| Crystal | System | Functional | Remark | Result |
|---|---|---|---|---|
| hydroxylated α-Al2O3(0001), with 15.3 bridging OH per nm² | N atom (in C4H12N2Sb; bonded to 2 C and Sb; accepting an H bond from O; one of 2 alike) of the adsorbed product of the step O-H* + Sb(NMe2)3 → O-Sb(NMe2)2* + HNMe2, coverage 0.73 per nm² | r²SCAN ΔSCF on r²SCAN+rVV10 geometries | not checked against measurements; the product may have lower forms | initial-state part of the N 1s shift (relative to N bonded to 2 C and Sb in gaseous Sb(NMe2)3) -0.04 eV |
| bare Cu(111) | N atom (bonded to 3 C and Al) of intact adsorbed AlH3(NMe3), coverage 1.14 per nm² | r²SCAN ΔSCF on r²SCAN+rVV10 geometries | not checked against measurements; at best metastable, as a reacted form is lower | initial-state part of the N 1s shift (relative to N bonded to 3 C and Al in gaseous AlH3(NMe3), after adding the adsorbate-free surface's work function) 1.44 eV |